Calculated properties

p(2×2) asymmetric-dimer phase of clean Si₀.₅Ge₀.₅(100), surface Si atom (bonded to Si and 2 Ge, and to C of the adsorbate; 0.5 Å below the adsorbate-free surface's top heavy atom) beside reacted Pt(MeCp)Me3 (split into C8H13Pt (on Ge and Si) and CH3 (on Si)), surface coverage 0.82 nm⁻² / r2SCAN+rVV10 (remark: one random arrangement of the alloy; other products may be lower) / Si–Si bond length: 2.35 angstrom / minimum bond distance r_min(Si–Ge): 2.40 angstrom / longest Si–Ge bond length: 2.56 angstrom / Si–C bond length to the adsorbate: 2.03 angstrom